* wurtzite GaN (space group P63mc), Cr_Ga center, charge 0, spin 3/2, about C1 symmetry, nucleus: Ga with 4 N at 1.94 to 1.95 Å, 3.21 Å from the atom with the most spin: PBEsol on HSE06 geometries e²qQ/h for ⁶⁹Ga -2.32 MHz, Voronoi atomic spin population ρ 0.018 electrons